a-SiO<sub>2</sub> (4.1 OH/nm²), phenol adsorbed, supercell area of 1.45 nm² by r2SCAN+rVV10 (remark: one patch of a glass that a learned potential made; the reference surface relaxed to a lower form; the slab has a lower form) => shortest H–O distance between the molecule and the surface (H in the molecule, O in the surface) 1.74 angstrom, shortest O–H distance between the molecule and the surface (O in the molecule, H in the surface) 1.79 angstrom, net Bader charge of the adsorbed molecule 0.03 e